[r2SCAN+rVV10] H/Si(110) (H-capped everywhere but the reacting site), band of the antisymmetric Si-H stretch of SiH3 bonded to Ge (2 modes per cell) at the reacting site after the step Si2H6(g) → SiH3* + SiH3* (at two bonded surface atoms (bare Ge and bare Ge)), computational cell 1.3 nm² in area (remark: not checked against measurements; the product may have lower forms): surface-normal component of the infrared intensity per cell = 2.3 km/mol
[binary-encounter-Bethe (BEB) theory on G0W0 levels//ωB97X-D3(BJ)] gaseous ZnEt(OSiMe3), name: ethyl(trimethylsiloxo)zinc (remark: not checked against measurements): electron impact energy at maximum σ_ion = 76 eV
[PBEsol on rescaled r2SCAN geometries] tantalum carbide [Fm-3m, no. 225], isolated 1.11 nm thick (110) slab, 7-layer slab (remark: this method missed its lab check on elements' work functions): work function Φ = 4.12 eV
[LAK on r2SCAN geometries] amorphous In-Ga-Zn oxide (In:Ga:Zn = 10:1:1), O atom (bonded to 3 In; 3.08 Å from the defect) at an O vacancy (charge 0; the missing O was bonded to 2 In and 1 Ga; nearest metals In at 1.7 Å, Ga at 1.8 Å, In at 2.6 Å, Zn at 3.7 Å and Ga at 3.8 Å) (remark: such values missed their lab check; a learned potential made the glass): ¹⁷O quadrupole coupling constant (C_Q) = 4.99 MHz
[RPBE//rev-vdW-DF2] dissociation of adsorbed SiH4 to adsorbed SiH3 and H on Ir(211) with 1.6 preadsorbed acetylacetonate ligands per nm², 1.82 nm² cell, acac: acetylacetonate (remark: the layer has a lower arrangement that the search missed; counts from the reactant's rearranged layer; the search may have missed a lower arrangement of the layer; the saddle is mainly another motion than the bond's breaking; further bonds break past the saddle): TS energy vs. gas-phase reactant = 1.23 eV
[LDA on r2SCAN+rVV10 geometries] t-ZrO2 (112) slab in vacuum (P42/nmc, 8 cation layers), indexed using lattice constants 3.6 × 3.6 × 5.2 Å, uncoated, variable-cell relaxation in plane, as-cut area basis (remark: not checked against measurements; the film left that phase as it relaxed, and what it became depends on the search): slab energy in excess of the bulk crystal divided by the total area of both surfaces = 1.217 J m-2, energy with respect to the bulk monoclinic (P21/c) phase = 405.8 meV per cation
[PBEsol ΔSCF on r2SCAN+rVV10 geometries] α-cristobalite SiO2(101) with 2.4 OSiMe3 and 2.4 OH per nm², N atom (in a molecule with no bond to the surface; bonded to 2 C and Hf; one of 4 alike) of intact adsorbed Hf(NEt2)4, coverage 0.61 per nm² (remark: its lab check passed, but had no case like this; one of several forms of this termination): N 1s core-level binding energy (CLBE, from the surface's pre-adsorption vacuum level, aligned to one measured peak) = 401.95 eV
[hybrid DFT (HSE06)] gallium nitride, complex formed by a Ca substitutional on Ga and a Si substitutional on Ga, total magnetic moment 1 μB for q = +1 and 0 μB for q = 0 (remark: from an extrapolated curve; such values missed their lab check): ΔE_rel at q = +1, initial geometry q = 0 = 0.50 eV, dimensionless Huang–Rhys coupling constant S for the defect relaxing in charge state +1 from its charge 0 geometry = 13
[rev-vdW-DF2] β-Si3N4(0001) with 6.0 NH2 and 6.0 NH per nm², band of the symmetric Si-N stretch of N bonded to Hf and two Si (one mode per cell) at the reacting site after the step N-HfCl(NH2)2* + NH3 → N-Hf(NH2)3* + HCl (earlier: HfCl4 binds at N-H and loses Cl as HCl, then NH3 replaces the grafted group's Cl with NH2, releasing HCl (twice)), 1.5 nm² cell (remark: such values missed their lab check in r2SCAN+rVV10; the product may have lower forms; less sure, as it couples to atoms that were held): ω_harm = 808 cm^-1
[DLPNO-CCSD(T)/CBS//B3LYP-D4 plus ωB97M-V/SMD solvation] Si-Si oxidation in the Si(SiH3)F2-SiH3 silicon cluster model by H2O2(aq), multistep oxidation, 1 extra explicit water, 1 M etchant (remark: this method missed its lab check; the change with temperature is unreliable): decadic logarithm of the Eyring–Polanyi rate per bond in s⁻¹ at 80 °C with etchant at 1 mol dm⁻³ = -5.1
[transition-state theory with Eckart tunneling on PW6B95-D3(BJ)//ωB97X-D3(BJ)] the gas-phase protolysis SiClI(CH3)2 + HI → SiClI2CH3 + CH4 (remark: the same calculation in ωB97M-V missed its lab check on rates): log₁₀ of the second-order rate constant (cm³ molecule⁻¹ s⁻¹) in the infinite-pressure limit at 100 °C = -38.5, log₁₀ of the second-order rate constant (cm³ molecule⁻¹ s⁻¹) in the infinite-pressure limit at 200 °C = -33.3, log₁₀ of the second-order rate constant (cm³ molecule⁻¹ s⁻¹) in the infinite-pressure limit at 300 °C = -29.9, log₁₀ of the second-order rate constant (cm³ molecule⁻¹ s⁻¹) in the infinite-pressure limit at 400 °C = -27.5
[DFT (r2SCAN)] amorphous oxide with a metal composition of In:Ga:Zn = 2:3:1, O atom (bonded to 2 Ga; to 3 Ga without the defect; 3.03 Å from the defect) at interstitial H (charge -1; as H on metal; nearest metals Ga at 1.5 Å, Ga at 2.4 Å, Ga at 2.8 Å, Ga at 3.1 Å and Ga at 3.3 Å) (remark: not checked against measurements; a learned potential made the glass; usually not the lowest form at this charge; includes a lasting rearrangement of the glass; without the cell's charged background, about 0.2 eV higher per unit of positive charge; with the core hole its sign may differ): initial-state O 1s core-level binding energy shift relative to the O average in the defect-free film = -0.43 eV, initial-state ΔBE(O 1s) vs. the same atom without the defect = -0.64 eV
[PBE0-D3(BJ) on r2SCAN+rVV10 geometries] amorphous GeS2, one CO molecule, at one cell's bottleneck, centred 2.46 Å from the nearest atom of the undisturbed glass, closest contact O to S 3.00 Å (remark: not checked against measurements; a learned potential made the glass): gas permeation barrier, taken as the maximum insertion energy along the easiest path through the glass with respect to the free gas = 0.24 eV, diffusion barrier (highest point on the lowest-barrier path through the glass, relative to the lowest-energy site) = 0.44 eV
[ωB97M-V/SMD//B3LYP-D4] aqueous cleavage of the Si-O bond of Si(OSi(OH)3)(OH)2-OSi(OH)3 (a cluster model of SiO2) by water (helped by H3PO4), with 3 extra explicit water molecules and 1 M etchant, via an associative route (remark: this method missed its lab check): E_el(reactant complex) − E_el(separated reactants) = -75.9 kJ/mol, electronic energy of TS1 (Si–O bond formation) relative to the isolated reactants = -23.2 kJ/mol, relative electronic energy of the adduct intermediate (separated reactants set to zero) = -25.4 kJ/mol, electronic energy of TS2 (Si–O bond cleavage and 2 H transfers) relative to separated reactants = -1.3 kJ/mol, E_el(product complex) − E_el(separated reactants) = -50.2 kJ/mol
[DFT (r2SCAN)] tantalum nitride [P-6m2, no. 187], isolated 1.3 nm thick (0001) slab, 9-atomic-layer slab, Ta termination on both surfaces, ordered O overlayer adsorbed on the upper one at a coverage of 6.7 atoms/nm² (remark: a slightly lower magnetic state may exist): DOS(E_F) normalised by the number of atoms in the conductor = 0.308 states/(eV atom)
[r2SCAN + Landauer transport] fluorine-containing Σ = 5 (001) twist boundary in face-centred cubic Cu, substituted for Cu, areal solute concentration 3.13 atoms/nm² (remark: this method missed its lab check on pure metals' clean boundaries; the solute changed the boundary's structure; may not be converged): additional specific resistance due to the solute = 0.296 fΩ m², resistance–area product (RA) = 0.454 fΩ m², mean electron reflectance = 33.4 %, G/A (Landauer) = 0.7358 ×10¹⁵ S/m²
[DFT-PBEsol] polar o-phase ZrO2 (Pca2_1) doped with Sr on 3.12% of cation sites, with 1.56% of the O sites vacant for charge compensation and a further 3.12% vacant uncompensated, σ = 0, Zr31SrO61 SQS (one configuration), homogeneous P reversal through P4_2/nmc (remark: the same calculation in r2SCAN+rVV10 missed its lab check; real films switch at far lower fields): intrinsic E_c from the steepest slope of the path (forward) = 7.5 MV/cm, E_c,int from the path's maximum slope, backward direction = 4.1 MV/cm
[LAK ΔSCF on r2SCAN geometries] amorphous In-Ga-Zn oxide (In:Ga:Zn = 1:4:1), Ga atom (neighbours O at 1.80, 1.83, 1.89 and 1.91 Å; nearest metal Ga at 3.01 Å), defect-free, quenched sample 6 (remark: not checked against measurements; a learned potential made the glass): Ga 2p core-level shift (CLS) from the mean Ga binding energy in the pristine film = 0.22 eV
[DFT (r2SCAN)] As-substituted InGaZnO4 (R3m, 11.1% of the Zn sublattice, 1.4×10²¹ cm⁻³), crystal with Ga and Zn on separate layers, periodic array of neutral dopants, at the pristine r2SCAN lattice, dopant site point group 1, spin-orbit coupling not included (remark: not checked against measurements; another form is close in energy, and other methods may prefer it): energy shift upon doping of the lowest component of the split valence band maximum = -0.280 eV, VBM spectral weight (lowest split component) = 12 %, valence band edge shift due to doping (second split component from the bottom) = -0.047 eV, spectral weight w of the second-lowest-lying state split from the VB edge = 32 %, shift upon doping of the third-lowest split VB-edge level = 0.079 eV, spectral weight of the third-lowest level of the split top of the valence band = 22 %
[transition-state theory on rev-vdW-DF2//r2SCAN+rVV10] hydroxylated anatase TiO2(001) (4.7 terminal OH nm⁻²), reaction O-H* + O-TiBr3* → (O)2TiBr2* + HBr (later ligand exchange; following O-H* + TiBr4 → O-TiBr3* + HBr; the grafted Ti is bonded to one O and one OH of the surface), slab model with a 1.28 nm² lateral cell (remark: r2SCAN+rVV10 missed its lab check on barriers): log10 of k in 1/s for the activated step at a temperature of 100 °C = 8.2, log10 of k in 1/s for the activated step at a temperature of 200 °C = 9.1, log10 of k in 1/s for the activated step at a temperature of 300 °C = 9.7, log10 of k in 1/s for the activated step at a temperature of 400 °C = 10.1
[DFT (r2SCAN)] germanium [Fd-3m, no. 227], (111) cleavage through a layer of substitutional P on Ge sites, 1.79 P atoms/nm² (1 per 4 primitive surface cells), charge-neutral supercell, cleaved between atomic layers 2.46 Å apart (remark: not checked against measurements): rigid ΔW_sep per P atom (doped minus pure crystal) = -1.29 eV, ideal cleavage strength (rigid separation) = 14.5 GPa, relative shift of the maximum traction from the pure-crystal value = -14.0 %
[r2SCAN+rVV10] antipolar orthorhombic Hf0.5Zr0.5O2 (space group Pbca) with an anion-site C fraction of 1.56% and a compensating O-site vacancy fraction of 1.56%, 0 GPa, Hf16Zr16CO62 quasirandom supercell, single configuration: effective CN of Hf = 6.7, mean bond length of hafnium atoms = 2.134 Å, effective CN of Zr = 6.7, mean bond length of zirconium atoms = 2.150 Å, effective CN of O = 3.4, mean bond length of oxygen atoms = 2.140 Å
[DFT (r2SCAN)] beryllium telluride [F-43m, no. 216], mode I cleavage on (111), cleavage between adjacent Be and Te planes spaced 2.45 Å apart (remark: on a k-mesh that may miss the band edges): theoretical E_g (rigid opening δ = 1.05 Å) = 1.25 eV, theoretical E_g (rigid opening δ = 1.4 Å) = 0.68 eV, theoretical E_g (rigid opening δ = 1.9 Å) = 0.00 eV, theoretical E_g (rigid opening δ = 2.6 Å) = 0.00 eV, theoretical E_g (rigid opening δ = 3.6 Å) = 0.00 eV
[HSE06 on r2SCAN geometries] amorphous Ga-Zn mixed oxide with a molar Ga-to-Zn ratio of 1:1, O atom (bonded to 2 Ga and 1 Zn; 3.50 Å from the defect) at an O vacancy (charge +2; the missing O was bonded to 1 Ga and 3 Zn; nearest metals Ga at 2.1 Å, Zn at 2.2 Å, Zn at 2.3 Å, Zn at 2.4 Å and Zn at 3.7 Å) (remark: such values missed their lab check; a learned potential made the glass; the sign means little, as η is near 1): ¹⁷O quadrupole coupling constant (C_Q) = -4.12 MHz
[HSE06 (relaxed in HSE06)] a-SnO2:H_i (remark: a learned potential made the glass; not checked against measurements; the RPA puts such levels lower in energy; some of its traps are shallow in r2SCAN, and may ionise in a larger cell): SD over samples of the (+1/-1) charge-transition level between the most stable sites of each charge = 0.14 eV
[DFT (r2SCAN)] MgZnO2 (Pmc21) with W on 6.25% of the Zn sites (1.3×10²¹ cm⁻³), ordered alloy, periodic array of neutral dopants, at the undoped r2SCAN lattice, site symmetry 1, no spin-orbit coupling (remark: not checked against measurements; another form is close in energy, and other methods may prefer it): theoretical centre of the lowest majority-spin W d defect level in the gap relative to the valence-band edge = 1.83 eV, theoretical bottom of the lowest majority-spin W d level in the gap (above the valence band edge) = 1.60 eV, theoretical top of the lowest W d in-gap level, majority spin, above the VBM = 1.95 eV, occupation of the lowest W d gap level in the majority-spin channel = 100 %, share on W of the lowest majority-spin W d level in the gap = 57 %
[PBEsol with a finer k-mesh on r2SCAN+rVV10 geometries] polar Pca2_1 HfO2(001) slab between the (110) faces of two tungsten electrodes shorted together, 8 cation planes thick, bcc W strained to fit the film, abrupt single-domain model, polarization counted from cubic fluorite, with 1 O added for each outermost cation at its top interface, at the top electrode (remark: the same calculation in r2SCAN+rVV10 missed its lab check; includes any change in the interface's bonding): ferroelectric modulation of the electron barrier height (polarisation away from minus towards the electrode) = 0.27 eV
[LAK with a full core hole on r2SCAN geometries] amorphous oxide with a metal composition of In:Ga:Zn = 3:1:2, O atom (neighbours Zn at 1.95 Å (which has 4 O), In at 2.13 Å (5 O), In at 2.16 Å (5 O), In at 2.17 Å (6 O); 2.59 Å from the defect) at an O vacancy (charge 0; the missing O was bonded to 4 In; nearest metals In at 2.0 Å, In at 2.1 Å, In at 2.2 Å, In at 2.6 Å and Ga at 3.5 Å), 1 eV smearing, energy calibration from the experimental ZnO peak position (remark: not checked against measurements; a learned potential made the glass; includes a lasting rearrangement of the glass): O K-edge σ_abs at peak 1 of 4 = 0.78 Mb, oxygen K-edge photoabsorption cross section at peak 2 of 4 = 0.69 Mb, O K-edge absorption cross section at the 3rd of 4 peaks = 0.81 Mb, O K-edge XAS peak cross-section (peak 4 of 4) = 0.53 Mb
[DFT-PBEsol] Mn4 cluster adsorbed on monolayer MoTe2, without surface reaction (remark: the same calculation in r2SCAN+rVV10 missed its lab check; rests on an intact structure that is metastable against reacting with the surface): energy of the heaped or upright form relative to the flat-lying form = -0.38 eV
[DFT-PBEsol] adsorbate-free Ru(0001), band of the symmetric Ru-C stretch of CH2 bonded to C and three Ru (mixed with the skeletal bend at Ru bonded to C and 9 Ru; one mode per cell) at the reacting site after the step ZnEt2 → ZnEt* + Et*, computational cell 1.0 nm² in area (remark: not checked against measurements; the product may have lower forms): surface-normal component of the infrared intensity per cell = 0.0 km/mol
[hybrid DFT (HSE06)] cubic yttrium oxide, Sb substitutional on Y, charge -3, spin 1/2, on the Y site with 6 O at a mean 2.28 Å, about C2 symmetry, nucleus: O with 4 Y at 2.19 to 2.33 Å, 3.73 Å from the atom with the most spin, mean of 2 alike (remark: this charge is never the stable one): ¹⁷O A-tensor eigenvalue of smallest magnitude = -11.4 MHz, principal component of A(¹⁷O) with the second-largest magnitude = -11.6 MHz, largest-magnitude principal value of the ¹⁷O hyperfine tensor = -23.5 MHz, core-polarization contribution to the ¹⁷O isotropic hyperfine coupling constant = 3.07 MHz
[HSE06 (relaxed in HSE06) + transition-state theory with r2SCAN prefactors] F on O's site in amorphous In-Ga oxide (In:Ga = 1:2), mean over sites (remark: a learned potential made the glass; not checked against measurements; a lower hop is often missed; one hop doesn't show how mobile it is): log10 ν for the lowest-barrier F move to another site, ν in s⁻¹, q = +1, at 100 °C = -10.1, log10 ν for the lowest-barrier F move to another site, ν in s⁻¹, q = +1, at 250 °C = -3.4, log10 ν for the lowest-barrier F move to another site, ν in s⁻¹, q = +1, at 400 °C = 0.3